Computed values

orthorhombic TaNbMo in Fmm2, orthorhombic
functional: r2SCAN
magnitude of the Nb quadrupole coupling constant: 10.6 MHz
highest NQR transition frequency for Nb: 1.70 MHz
EFG Vzz (Mo): -3.41 ×10²¹ V/m²
ηQ(Mo): 0.31
magnitude of the Mo quadrupole coupling constant: 1.81 MHz
highest NQR transition frequency for Mo: 0.534 MHz

monoclinic Ca2RhGe2 in C2/m, monoclinic
functional: r2SCAN
volume per atom: 21.5 Å3/atom

rhombohedral LaCo in R-3m, rhombohedral
functional: r2SCAN
average on-site plus induced spin moment μs per Co: 1.97 μ_B

C12H9ClN4O6 in P21
functional: r2SCAN+rVV10
effective mass of holes in the a direction: 8.9 m0
effective hole mass parallel to b: 19 m0